formula; symmetry; case; method; remark; result
Hf2InN; P6_3/mmc, No. 194; -; r²SCAN+SOC; -; D(E) averaged from about 0.2 eV below to about 0.2 eV above EF 0.341 states/eV per atom
Be3HgTe4; P-43m; -1.5% biaxial strain in the (110) plane; LDA; doubtful; static dielectric constant ε0 11.2